First-principles data

Crystal & Symmetry & Case & Functional & Remark & Cell spin magnetic moment [Bohr magnetons] & Largest local magnetic moment (spin contribution) [Bohr magnetons] \\
\hline
Pb3O4 & Pbam & Ir substituting for Pb (site 1 of 2), 1 in 12 & r2SCAN+rVV10 & - & 1 & 0.493 \\
CoCuF₆ & R3̄, rhombohedral & point defect Fe_Co, on 1 of 4 sublattice sites & r2SCAN+rVV10 & doubtful & 9 & 3.957 \\
Ca3VN3 & Cmcm & Pb substituting for V, 1 in 4 & WC & - & 0.989 & 0.405 \\
Na₂PdSe₂ & Cmc2₁, orthorhombic & point defect Cl_Se (site 2 of 2), 8.33% Cl substitution & GGA-PBEsol & doubtful: the moment doesn't fit the electron count, so bands are partly filled on this k-mesh & 0.778 & 0.150 \\
GdVO4 & I41/a & S substituting for O, 1 in 16 & r²SCAN & - & 28 & 6.753 \\
SiO₂ & C2/c, monoclinic & substitutional vanadium on the Si site (site 1 of 2), 4.17% V substitution & r²SCAN & - & 1 & 0.789 \\
Li₂BaMnV₂O₈ & P3̄, trigonal & point defect Va_O (q = 0) (5-fold site), periodic cell with 42 atoms & r²SCAN & doubtful: the run may have ended in a false, metastable or unconverged electronic or spin state & 17 & 4.212 \\
orthorhombic MgGeN₂ & - & point defect Ga_Ge, on 1 of 8 sublattice sites & r2SCAN+D3(BJ) & - & 0.926 & 0.193 \\